First-principles data

According to r2SCAN+D3(BJ), a neutral Pu vacancy in PuNTe (P4/nmm) (24-atom cell) has a N(E) within ~0.4 eV of EF of 0.743 states/eV per atom, an electron spin polarization in an energy window around EF of 22.71 %, a total spin magnetic moment of the cell of 23.27 μB and a maximum site-projected spin moment of 3.392 μB. At the TM level, an Al-for-Sn substitution (AlSn) (4-fold site) in SnS (No. 38) (8.33% Al) shows a N(E) within ~0.4 eV of EF of 0.184 states/eV per atom. According to r2SCAN-L, CoFe (No. 166) has a N(E) within ~0.4 eV of EF of 0.689 states/eV per atom, an electron spin polarization in an energy window around EF of -61.25 % and a maximum site-projected spin moment of 2.812 μB. Measurements on CoFe (Pm-3m) find an ordered moment of 2.9 μB (for Fe, ordered alloy, neutron diffraction and magnetometer). According to r2SCAN+SOC, Sn substituting for Y in YB6 (Pm-3m) (1 in 8) has a N(E) within ~0.4 eV of EF of 0.123 states/eV per atom. According to vdW-DF-C09, TaW₃S₄Se₄ (No. 8) has a N(E) within ~0.4 eV of EF of 0.270 states/eV per atom. At the revTPSS level, TaSnS₂Se₂ (No. 164) shows a N(E) within ~0.4 eV of EF of 0.296 states/eV per atom. At the r²SCAN level, In12SeS3 (R-3m) shows a N(E) within ~0.4 eV of EF of 0.348 states/eV per atom and an excess enthalpy over a mechanical mixture of R3̄m In₃Se and R3̄m In₃S of 2.629 meV/atom. According to r2SCAN+SOC, a neutral vacancy on the Zn sublattice (VZn) in Sr₃Rh₂Zn (No. 167) (24-atom cell) has a N(E) within ~0.4 eV of EF of 0.494 states/eV per atom. According to HSE06, V₂Au (No. 69) has a N(E) within ~0.4 eV of EF of 0.507 states/eV per atom, an isotropic shear modulus μ (Hill approximation) of 64.21 GPa, a Hill Young's modulus EH of 174.4 GPa, an isotropic Poisson ratio (VRH) of 0.358, a longitudinal sound speed in the polycrystalline material of 5.031 km/s and a polycrystalline shear wave velocity of 2.367 km/s. According to GGA-PBEsol, Ag substituting for Pt in PtPd4InGe (P4/mmm) (1 in 4) has a N(E) within ~0.4 eV of EF of 0.355 states/eV per atom. According to vdW-DF3-opt1, LaNi₂Si₂ (No. 129) has a N(E) within ~0.4 eV of EF of 0.636 states/eV per atom. According to r²SCAN, a Ba-for-Sr substitution (BaSr) (next to 8 Ag and 4 Zn) in Sr₂Ag₃Zn (No. 69) (1 in 12) has a N(E) within ~0.4 eV of EF of 0.502 states/eV per atom. At the HISS level, Au substituting for Ni in RuNiCu8Al2 (P3m1) (1 in 4) shows a N(E) within ~0.4 eV of EF of 0.301 states/eV per atom. At the GGA-PBEsol level, Sr2Ni2SnSi3 (Cm) shows a N(E) within ~0.4 eV of EF of 0.449 states/eV per atom. According to GGA-PBEsol, a W substitutional (WTi) (11-fold site) in ω-Ti (1 in 48) has a N(E) within ~0.4 eV of EF of 1.181 states/eV per atom. At the mBEEF level, a Sb-for-In substitution (SbIn) (site 1 of 2) in In₃Ga₂Te₅ (No. 12) (16.7% Sb) shows a N(E) within ~0.4 eV of EF of 0.403 states/eV per atom. At the r²SCAN level, a neutral vacancy on the C sublattice (VC) (site 1 of 2) in Hf₆ZrC₃N₄ (No. 12) (42-atom cell) shows a N(E) within ~0.4 eV of EF of 0.221 states/eV per atom. At the LDA level, an As-for-Al substitution (AsAl) (6-fold site) in Cu₂Al₃ (No. 164) (1 in 18) shows a N(E) within ~0.4 eV of EF of 0.256 states/eV per atom. At the GGA-PBEsol level, an In-for-Sn substitution (InSn) in Pd₅Sn₂ (No. 15) (1 in 8) shows a N(E) within ~0.4 eV of EF of 0.392 states/eV per atom. At the GGA-PBEsol level, a neutral vacancy on the Pd sublattice (VPd) (5-fold site) in Y₂Pd₃RhGe₄ (No. 115) (40-atom cell) shows a N(E) within ~0.4 eV of EF of 0.494 states/eV per atom. At the GGA-PBEsol level, a Na-for-Ca substitution (NaCa) (8-fold site) in Ca₃Ir₂Si₄ (No. 12) (1 in 9) shows a N(E) within ~0.4 eV of EF of 0.403 states/eV per atom. According to HSE06, Ba3In3Ga2 (P63/mmc) has a N(E) within ~0.4 eV of EF of 0.416 states/eV per atom. At the GGA-PBEsol level, a neutral Zr vacancy (site 4 of 4) in ScZr9Al2 (P4/mmm) (24-atom cell) shows a N(E) within ~0.4 eV of EF of 1.111 states/eV per atom. At the HSE06 level, SnGeSe3 (P-31m) shows a N(E) within ~0.4 eV of EF of 0.289 states/eV per atom.